Computed values

When Fe2O3 (hematite, R-3c) is measured, the shear modulus is 91 GPa (298 K, isotropic average) and the Young's modulus is 200 GPa (approximate). According to r²SCAN+U, Fe2O3 (Ia-3) has a G of 83 GPa and a Young modulus of 219 GPa.

At the r²SCAN+rVV10 level, the Ho-Mg-In compound HoMgIn (P-62m) shows a G of 47 GPa and a Young modulus of 113 GPa.

According to r2SCAN meta-GGA, the Au-Ga compound Au2Ga3 (P63/mmc) has a G of 26 GPa and a Young modulus of 71 GPa.

At the r2SCAN meta-GGA level, the Sc-Pd compound Sc6Pd5 (Immm) shows a G of 35 GPa and a Young modulus of 93 GPa.

At the r2SCAN meta-GGA level, Sc5MgIn2 (P4/mmm) shows a G of 37 GPa and a Young modulus of 92 GPa.

At the r²SCAN+U level, La2Cu2O5 (lanthanum copper oxide) (Pbam) shows a G of 59 GPa and a Young modulus of 154 GPa.

According to r2SCAN meta-GGA, braunite Mn7SiO12 has a G of 70 GPa and a Young modulus of 187 GPa.

At the r2SCAN meta-GGA level, Ti4ON (P2/m) shows a G of 108 GPa and a Young modulus of 275 GPa.

According to DFT (PBEsol), HgPd2Te3 (mercury palladium telluride) (P-3m1) has a G of 20 GPa and a Young modulus of 54 GPa.

According to r2SCAN meta-GGA, Ti3ZnO (titanium zinc oxide) (Pm-3m) has a G of 55 GPa and a Young modulus of 147 GPa.

At the r2SCAN meta-GGA level, TbCuOSe (P4/nmm) shows a G of 41 GPa and a Young modulus of 106 GPa.

According to r2SCAN meta-GGA, the Tb-Mg compound Tb2Mg (I4/mmm) has a G of 22 GPa and a Young modulus of 55 GPa.